According to r²SCAN+rVV10, a freestanding HfO2 membrane with (101) faces and 8 cation layers, derived from the polar oIII polymorph (Pca2_1) (polar axis c, in-plane lattice relaxed, with areas as cut, with 1 × (OH⁻ added on the positive face and H⁺ added on the negative face) per 36 Å² cell) (remark: not checked against measurements) has a bulk-referenced out-of-plane strain between cation planes 1 and 2 (labeled from the face with positive bound polarization charge) of -9.3 %, a bulk-referenced out-of-plane strain between cation planes 2 and 3 (labeled from the face with positive bound polarization charge) of 1.3 %, a bulk-referenced out-of-plane strain between cation planes 3 and 4 (labeled from the face with positive bound polarization charge) of 0.3 %, a bulk-referenced out-of-plane strain between cation planes 4 and 5 (labeled from the face with positive bound polarization charge) of 1.6 %, a bulk-referenced out-of-plane strain between cation planes 5 and 6 (labeled from the face with positive bound polarization charge) of -1.1 % and a bulk-referenced out-of-plane strain between cation planes 6 and 7 (labeled from the face with positive bound polarization charge) of 6.5 %.
According to r²SCAN+rVV10, a freestanding Hf0.5Zr0.5O2 membrane with (001) faces and 6 cation layers, derived from the monoclinic P21/c polymorph (clean (1×2) slab, Hf planes alternating with Zr planes) (remark: this method missed its lab check) has a bulk-referenced out-of-plane strain between cation planes 1 and 2 (labeled from the surface, two-face average) of 0.8 %, a bulk-referenced out-of-plane strain between cation planes 2 and 3 (labeled from the surface, two-face average) of 1.0 % and a bulk-referenced out-of-plane strain between cation planes 3 and 4 (labeled from the surface, two-face average) of 1.0 %.
At the r²SCAN+rVV10 level, a freestanding ZrO2 membrane with (011) faces and 8 cation layers, derived from the polar oIII polymorph (Pca2_1) (polar axis ∥ c, adsorbate-free, P+ and P− faces refer to the as-cut slab) (remark: this method missed its lab check; the film left that phase as it relaxed, and what it became depends on the search) shows a bulk-referenced out-of-plane strain between cation planes 1 and 2 (labeled from the face with positive bound polarization charge) of -37.0 %, a bulk-referenced out-of-plane strain between cation planes 2 and 3 (labeled from the face with positive bound polarization charge) of 40.2 %, a bulk-referenced out-of-plane strain between cation planes 3 and 4 (labeled from the face with positive bound polarization charge) of -28.9 %, a bulk-referenced out-of-plane strain between cation planes 4 and 5 (labeled from the face with positive bound polarization charge) of 34.7 %, a bulk-referenced out-of-plane strain between cation planes 5 and 6 (labeled from the face with positive bound polarization charge) of -28.7 % and a bulk-referenced out-of-plane strain between cation planes 6 and 7 (labeled from the face with positive bound polarization charge) of 39.9 %.